DFT results

SrNiMnGe2 in I-4m2 / GAM (remark: doubtful) / V/N: 19.6 Å^3/atom
Ni4BSi in P4/mmm, No. 123 / HSE06 hybrid DFT / V/N: 10.6 Å^3/atom
C14N2H6SeS in P1, No. 1 / rVV10 / V/N: 11.3 Å^3/atom
Cd7BeS6Se2 in P3m1, No. 156, -1% equibiaxial strain in (11-20) / DFT (PBEsol) / V/N: 23.9 Å^3/atom